Calculated properties

Calculations on the (10-10) surface of C14 ZrAl2 in P63/mmc (9.1 Å film) with DFT-r2SCAN yield a mean NN distance of 2.740 Å, a z_max − z_min of the slab's atomic positions of 8.010 Å and a shortest interatomic distance of 2.481 Å.

Calculations on a 2D form of Sn2BiSb3Te8 in No. 8 (1 layer) with rev-vdW-DF2 yield a mean NN distance of 3.066 Å, an out-of-plane distance between the outermost atoms of 11.23 Å, a cell parameter a of 4.354 Å and a lattice parameter b of 7.551 Å.

Calculations on a monoclinic CuF2(010) slab (4.6 Å film) with DFT-PBEsol yield a mean NN distance of 1.945 Å, a z_max − z_min of the slab's atomic positions of 4.159 Å and a shortest interatomic distance of 1.924 Å.

Calculations on a Ti2PtAu(110) slab in No. 123 (8.0 Å film) with DFT-PBEsol yield a mean NN distance of 2.684 Å, a z_max − z_min of the slab's atomic positions of 6.124 Å and a shortest interatomic distance of 2.610 Å.

With PBE+D3(BJ), we obtain for a 2D form of 1T-PtSSe (3 layers) a mean NN distance of 2.447 Å, an out-of-plane distance between the outermost atoms of 12.15 Å and a mean interlayer distance of 4.805 Å.

Calculations on an InGaAsSb(11-20) slab in No. 160 (6.6 Å film) with DFT-PBE yield a mean NN distance of 2.610 Å, a z_max − z_min of the slab's atomic positions of 5.248 Å and a shortest interatomic distance of 2.509 Å.

Calculations on the (10-10) surface of Zr2CN in P-3m1 (11.2 Å film) with DFT-PBE yield a mean NN distance of 2.271 Å, a z_max − z_min of the slab's atomic positions of 9.815 Å and a shortest interatomic distance of 2.206 Å.

With DFT-PBE, we obtain for a ZrTiPt2Si2(100) slab in No. 31 (3.9 Å film) a mean NN distance of 2.549 Å, a z_max − z_min of the slab's atomic positions of 2.568 Å and a shortest interatomic distance of 2.488 Å.

With DFT-PBEsol, we obtain for a GaSbP6(11-20) slab in No. 160 (7.3 Å film) a mean NN distance of 2.282 Å, a z_max − z_min of the slab's atomic positions of 6.630 Å and a shortest interatomic distance of 2.192 Å.

With DFT-r2SCAN, we obtain for a BaS(11-20) slab in No. 194 (8.7 Å film) a mean NN distance of 3.050 Å, a z_max − z_min of the slab's atomic positions of 6.328 Å and a shortest interatomic distance of 3.033 Å.

With DFT-PBEsol, we obtain for an ordered GaSe0.5S0.5(100) slab in No. 31 (5.6 Å film) a mean NN distance of 2.332 Å, a z_max − z_min of the slab's atomic positions of 4.163 Å and a shortest interatomic distance of 2.215 Å.

With DFT-PBE, we obtain for a Ga2AlAs2Sb(100) slab in No. 44 (8.4 Å film) a mean NN distance of 2.514 Å, a z_max − z_min of the slab's atomic positions of 6.910 Å and a shortest interatomic distance of 2.453 Å.

Calculations on the (110) surface of zinc-blende BP in F-43m (6.4 Å film) with DFT-PBE yield a mean NN distance of 1.915 Å, a z_max − z_min of the slab's atomic positions of 5.097 Å and a shortest interatomic distance of 1.892 Å.

With DFT-PBEsol, we obtain for the (100) surface of PdNiSi2 in Pmn21 (6.8 Å film) a mean NN distance of 2.285 Å, a z_max − z_min of the slab's atomic positions of 5.004 Å and a shortest interatomic distance of 2.214 Å.

With DFT-PBE, we obtain for the (0001) surface of LiAg2 in P-3m1 (6.9 Å film) a mean NN distance of 2.732 Å, a z_max − z_min of the slab's atomic positions of 4.293 Å and a shortest interatomic distance of 2.732 Å.

With DFT-PBEsol, we obtain for the (100) surface of Ru2GaP in P21 (14.1 Å film) a mean NN distance of 2.327 Å, a z_max − z_min of the slab's atomic positions of 13.31 Å and a shortest interatomic distance of 2.230 Å.